Simulation summary

Crystal & Space group & Case & Method & Result \\
\hline
rhombohedral CdCN2 & R-3m & +0.5% biaxial strain in the (0001) plane & r2SCAN+D3(BJ)-ATM & E_strain 0.277 meV/atom; mean biaxial stress (tension positive) 0.673 GPa \\
orthorhombic Cu2SiSeTe2 & Cmc21 & - & HISS & computed Eg (direct) 1.499 eV \\